## surface-fluorinated (-111)-oriented monoclinic HfO2 (fluorine areal density 18.3 nm⁻²), surface Hf atom (bonded to 3 O and 4 F, and to C of the adsorbate; 2.2 Å below the adsorbate-free surface's top heavy atom) beside intact adsorbed InMe3, areal coverage of 0.76 per square nanometer
r2SCAN on r2SCAN+rVV10 geometries results
remark: the surface is metastable, as it has a lower form; partly dissociated, with a bond stretched by over 18%; at best metastable, as a reacted form is lower; a bond of the surface opens
ground-state partial charge on Hf from Bader analysis: 2.63 e
final-state partial charge on Hf from Bader analysis, including the charge of the core hole: 2.72 e

## C at the coincidence interface of Cu(111) with Mo(110), one solute atom per 1.11 nm², matched at 10:8 surface cells, rotated by 5.3°, Mo strained by 0.3% and -1.7%
r²SCAN results
remark: this method missed its lab check; an idealized interface, with no sites tried inside the Mo; the conductor would break within itself first
Rice-Wang ΔW_sep per solute, solute retained on the cleaved Cu surface (< 0 embrittling): 1.67 eV
change in ideal work of separation per area, solute remaining on the Cu surface: 0.24 J/m²